According to RPBE ΔSCF on r²SCAN+rVV10 geometries, a surface Ti atom (bonded to 8 Si, and to Cl of the adsorbate; 0.1 Å above the adsorbate-free surface's top heavy atom; one of 2 alike) beside intact adsorbed TaCl5 on clean C54-TiSi2(001) (at a coverage of 0.64/nm²) (remark: its lab check passed, but had no case like this; the thin slab distorts; the surface is metastable, as it has a lower form; its calibration, in a metal, may not carry over; at best metastable, as a reacted form is lower) has a Ti 2p3/2 core-level binding energy relative to EF (calibrated against one experimental peak) of 454.05 eV.